When V$_6$O$_7$F$_5$ (P1) is calculated with r2SCAN+U, the Pugh's ratio B/G is 2.25, the v$_l$ is 7.88 km s⁻¹, the transverse acoustic velocity is 4.16 km s⁻¹, the mean sound velocity v$_m$ is 4.65 km s⁻¹, the Debye temp. is 627 K and the minimum phonon thermal conductivity is 1.8 W/m·K. When SrSc2Te4 (Cmcm) is calculated with r2SCAN+rVV10, the Pugh's ratio B/G is 2.00, the v$_l$ is 3.93 km s⁻¹, the transverse acoustic velocity is 2.15 km s⁻¹, the mean sound velocity v$_m$ is 2.40 km s⁻¹, the Debye temp. is 228 K and the minimum phonon thermal conductivity is 0.47 W/m·K. When Sc$_2$Sr$_2$BaO$_6$ (I4/mmm) is calculated with r2SCAN meta-GGA, the Pugh's ratio B/G is 2.25, the v$_l$ is 6.01 km s⁻¹, the transverse acoustic velocity is 3.17 km s⁻¹, the mean sound velocity v$_m$ is 3.55 km s⁻¹, the Debye temp. is 421 K and the minimum phonon thermal conductivity is 1.1 W/m·K. We ran r2SCAN meta-GGA on CuCeOTe (P2$_1$/m) and found that its Pugh's ratio B/G is 2.39, its v$_l$ is 3.95 km s⁻¹, its transverse acoustic velocity is 2.04 km s⁻¹, its mean sound velocity v$_m$ is 2.29 km s⁻¹, its Debye temp. is 251 K and its minimum phonon thermal conductivity is 0.61 W/m·K. When TlCu(SO4)(OH) (P21/m) is calculated with r2SCAN+rVV10, the Pugh's ratio B/G is 2.99, the v$_l$ is 3.40 km s⁻¹, the transverse acoustic velocity is 1.64 km s⁻¹, the mean sound velocity v$_m$ is 1.84 km s⁻¹, the Debye temp. is 236 K and the minimum phonon thermal conductivity is 0.69 W/m·K. When La2ZrPd3Ge4 (P-4m2) is calculated with r2SCAN meta-GGA (remark: metallic, and in good metals electrons carry most of the heat), the Pugh's ratio B/G is 2.91, the v$_l$ is 4.47 km s⁻¹, the transverse acoustic velocity is 2.17 km s⁻¹, the mean sound velocity v$_m$ is 2.44 km s⁻¹, the Debye temp. is 265 K and the minimum phonon thermal conductivity is 0.65 W/m·K. We ran r2SCAN+rVV10 on C$_{14}$H$_{12}$N$_4$PbS$_2$ (Pc) and found that its Pugh's ratio B/G is 1.77, its v$_l$ is 3.34 km s⁻¹, its transverse acoustic velocity is 1.89 km s⁻¹, its mean sound velocity v$_m$ is 2.11 km s⁻¹, its Debye temp. is 275 K and its minimum phonon thermal conductivity is 0.76 W/m·K. Experimentally, S (Fddd) has a Debye temperature of 174 K (calorimetric, from T-cubed law below 20 K). We ran r2SCAN+rVV10 on S (P3$_2$21) and found that its Pugh's ratio B/G is 1.69, its v$_l$ is 3.86 km s⁻¹, its transverse acoustic velocity is 2.22 km s⁻¹, its mean sound velocity v$_m$ is 2.46 km s⁻¹, its Debye temp. is 255 K and its minimum phonon thermal conductivity is 0.56 W/m·K. When YbCo2Ge2 (I4/mmm) is calculated with r2SCAN meta-GGA (remark: metallic, and in good metals electrons carry most of the heat), the Pugh's ratio B/G is 1.33, the v$_l$ is 4.63 km s⁻¹, the transverse acoustic velocity is 2.84 km s⁻¹, the mean sound velocity v$_m$ is 3.13 km s⁻¹, the Debye temp. is 374 K and the minimum phonon thermal conductivity is 0.92 W/m·K. We ran r2SCAN meta-GGA on Mn$_2$Ag$_2$GeS$_6$ (C2/m) and found that its Pugh's ratio B/G is 2.06, its v$_l$ is 3.93 km s⁻¹, its transverse acoustic velocity is 2.13 km s⁻¹, its mean sound velocity v$_m$ is 2.38 km s⁻¹, its Debye temp. is 263 K and its minimum phonon thermal conductivity is 0.63 W/m·K. When AlInS$_2$ (C2/m) is calculated with r2SCAN+rVV10, the Pugh's ratio B/G is 1.62, the v$_l$ is 4.13 km s⁻¹, the transverse acoustic velocity is 2.40 km s⁻¹, the mean sound velocity v$_m$ is 2.66 km s⁻¹, the Debye temp. is 272 K and the minimum phonon thermal conductivity is 0.58 W/m·K. We ran r2SCAN+U on VNbO$_4$ (Cmm2) and found that its Pugh's ratio B/G is 2.38, its v$_l$ is 7.83 km s⁻¹, its transverse acoustic velocity is 4.07 km s⁻¹, its mean sound velocity v$_m$ is 4.55 km s⁻¹, its Debye temp. is 607 K and its minimum phonon thermal conductivity is 1.8 W/m·K. We ran r2SCAN meta-GGA on HfFeIr4Zn2 (P4/mmm) (remark: metallic, and in good metals electrons carry most of the heat) and found that its Pugh's ratio B/G is 2.30, its v$_l$ is 4.81 km s⁻¹, its transverse acoustic velocity is 2.52 km s⁻¹, its mean sound velocity v$_m$ is 2.82 km s⁻¹, its Debye temp. is 345 K and its minimum phonon thermal conductivity is 0.93 W/m·K. When IrInSr$_2$O$_6$ (C2/m) is calculated with r2SCAN meta-GGA, the Pugh's ratio B/G is 2.94, the v$_l$ is 5.61 km s⁻¹, the transverse acoustic velocity is 2.72 km s⁻¹, the mean sound velocity v$_m$ is 3.05 km s⁻¹, the Debye temp. is 385 K and the minimum phonon thermal conductivity is 1.1 W/m·K. When CaLa2SnC (P4/mmm) is calculated with r2SCAN meta-GGA (remark: metallic, and in good metals electrons carry most of the heat), the Pugh's ratio B/G is 1.34, the v$_l$ is 4.72 km s⁻¹, the transverse acoustic velocity is 2.89 km s⁻¹, the mean sound velocity v$_m$ is 3.19 km s⁻¹, the Debye temp. is 315 K and the minimum phonon thermal conductivity is 0.64 W/m·K. When BiLaO$_3$ (R$\bar{3}$) is calculated with r2SCAN meta-GGA, the Pugh's ratio B/G is 2.16, the v$_l$ is 3.39 km s⁻¹, the transverse acoustic velocity is 1.81 km s⁻¹, the mean sound velocity v$_m$ is 2.02 km s⁻¹, the Debye temp. is 233 K and the minimum phonon thermal conductivity is 0.58 W/m·K.